- trigonal AuCu2Sn3 in No. 164, Al on the Sn site (Al(Sn)) (site 2 of 3), substituted fraction x = 1/18: PBEsol average DOS within approximately ±0.4 eV of the Fermi level 0.329 states/eV per atom
- orthorhombic SeO2 in No. 19, Cl on the O site (Cl(O)) (1-fold site), substituted fraction x = 1/16: rVV10 computed energy of the lowest unoccupied state relative to the highest occupied state 0.645 eV